First-principles data

Formula	System	Functional	Remark	Result
unsupported 3-cation-layer (001) slab cleaved from ferroelectric o-HfO₂ (Pca21)	polar axis along c, 1×2 supercell, 1 O²⁻ transferred from the negative to the positive surface per 52 Å²	one-shot HSE06 on r²SCAN+rVV10 orbitals and geometries	this method missed its lab check; it may have no barrier to the lower form; only metastable; the k-mesh can miss a band edge	ionisation potential from the bulk valence band maximum at the positively polarised face 9.41 eV; E_vac − E_VBM(bulk) at the negative polar surface 8.64 eV
free-standing ZrO₂ slab (parent phase: tetragonal P42/nmc, orientation: (001), cation layers: 6)	indices based on a 3.6 × 3.6 × 5.2 Å unit cell, Cl substituted for 1 O per 26 Å² on each face, 2 Cl per O removed	r²SCAN+rVV10	the same calculation in HSE06 missed its lab check; it may have no barrier to the lower form; only metastable; the k-mesh can miss a band edge	ionisation energy from the bulk band edge (mean of both faces) 9.43 eV
unsupported 5-cation-layer (111) slab cleaved from ferroelectric o-Hf₀.₅Zr₀.₅O₂ (Pca21)	polar axis c, Hf and Zr in alternate planes, in-plane lattice relaxed, with areas as cut, with 1 × (OH⁻ added on the positive face and H⁺ added on the negative face) per 45 Å² cell	r²SCAN+rVV10	not checked against measurements; sensitive to the arrangement of H; the k-mesh can miss a band edge	ionization energy at the positive polar face 6.51 eV; ionization potential (IP) of the negative polar face 6.40 eV; EA (positive polar face) 2.10 eV; χ (P⁻ surface) 1.99 eV; calculated electronic band gap (counting any surface states) 4.42 eV